Computed values

Formula & Functional & Binding energy between the layers [meV/Å^2] & Interlayer distance d [Å] & Interlayer dipole step [eV] \\
\hline
Mo0.5W0.5Se2 on WSSe & r2SCAN+rVV10 & 17.7 & 3.54 & 0.0361 \\